{"formula": "Zr5In3", "sg": "No. 65", "xc": "r2SCAN", "colour CIELAB (L*)": 78, "colour CIELAB (a*)": -3, "colour CIELAB (b*)": 2, "colour CIELAB (C*)": 4}
{"formula": "La3Cu2Zn3", "sg": "No. 63", "xc": "r2SCAN", "colour CIELAB (L*)": 83, "colour CIELAB (a*)": -1, "colour CIELAB (b*)": 3, "colour CIELAB (C*)": 3}
{"formula": "LaPt6Ge3Si", "sg": "No. 187", "xc": "r2SCAN", "colour CIELAB (L*)": 74, "colour CIELAB (a*)": 2, "colour CIELAB (b*)": 0.00, "colour CIELAB (C*)": 2}
{"formula": "La5MgGa4", "sg": "No. 123", "xc": "r2SCAN", "colour CIELAB (L*)": 83, "colour CIELAB (a*)": -4, "colour CIELAB (b*)": 1, "colour CIELAB (C*)": 4}
{"formula": "Sn2TeSe2", "sg": "No. 71", "xc": "r2SCAN+rVV10", "colour CIELAB (L*)": 73, "colour CIELAB (a*)": 0.00, "colour CIELAB (b*)": 1, "colour CIELAB (C*)": 1}
{"formula": "CaZnGa4", "sg": "Cmcm", "xc": "r2SCAN", "colour CIELAB (L*)": 89, "colour CIELAB (a*)": 0.00, "colour CIELAB (b*)": 1, "colour CIELAB (C*)": 1}
{"formula": "Au3In3Sb", "sg": "R-3", "xc": "r2SCAN", "colour CIELAB (L*)": 90, "colour CIELAB (a*)": 1, "colour CIELAB (b*)": 1, "colour CIELAB (C*)": 1}
{"formula": "V6RuGe", "sg": "No. 200", "xc": "r2SCAN", "colour CIELAB (L*)": 84, "colour CIELAB (a*)": -2, "colour CIELAB (b*)": 3, "colour CIELAB (C*)": 4}
{"formula": "InHfSe2", "sg": "R3m", "xc": "r2SCAN+rVV10", "colour CIELAB (L*)": 67, "colour CIELAB (a*)": -9, "colour CIELAB (b*)": -3, "colour CIELAB (C*)": 10}
{"formula": "Sc5ZrN4", "sg": "No. 12", "xc": "r2SCAN", "colour CIELAB (L*)": 72, "colour CIELAB (a*)": -1, "colour CIELAB (b*)": 20, "colour CIELAB (C*)": 20}
{"formula": "Lu3As2Se", "sg": "P-3m1", "xc": "r2SCAN", "colour CIELAB (L*)": 59, "colour CIELAB (a*)": 0.00, "colour CIELAB (b*)": -6, "colour CIELAB (C*)": 6}
{"formula": "YZr2Ga6", "sg": "No. 191", "xc": "r2SCAN", "colour CIELAB (L*)": 76, "colour CIELAB (a*)": 1, "colour CIELAB (b*)": 4, "colour CIELAB (C*)": 4}
{"formula": "Ca3Au8Sn", "sg": "No. 160", "xc": "r2SCAN", "colour CIELAB (L*)": 81, "colour CIELAB (a*)": 4, "colour CIELAB (b*)": 4, "colour CIELAB (C*)": 5}
{"formula": "La4InGa3", "sg": "No. 166", "xc": "r2SCAN", "colour CIELAB (L*)": 84, "colour CIELAB (a*)": -5, "colour CIELAB (b*)": 2, "colour CIELAB (C*)": 5}
{"formula": "ZrSbSe4", "sg": "No. 12", "xc": "r2SCAN+rVV10", "colour CIELAB (L*)": 61, "colour CIELAB (a*)": 9, "colour CIELAB (b*)": 1, "colour CIELAB (C*)": 9}
{"formula": "L12 NbCo3", "xc": "r2SCAN", "colour CIELAB (L*)": 85, "colour CIELAB (a*)": 2, "colour CIELAB (b*)": -2, "colour CIELAB (C*)": 3}